When SrCuSb in P63/mmc is calculated with DFT-PBE, the calculated band-gap energy is 0.00 eV.
We ran DFT-PBE on Sb4Te3 in R-3m and found that its calculated band-gap energy is 0.00 eV.
We ran DFT-HSE06 on V14Se3S25 in P3 and found that its calculated band-gap energy is 0.75 eV.
When Nd2AlO3N in I4mm is calculated with DFT-PBE (remark: 4f levels left out), the calculated band-gap energy is 1.06 eV.
We ran DFT-HSE06 on TiFeAs in P4/nmm and found that its calculated band-gap energy is 0.00 eV.
When BeClF in Cmc21 is calculated with r2SCANh, the calculated band-gap energy is 8.25 eV.
When NpMoB4 in Pbam is calculated with DFT-r2SCAN, the calculated band-gap energy is 0.00 eV.
We ran DFT-HSE06 on Pb4SBr6 in Imm2 and found that its calculated band-gap energy is 2.94 eV.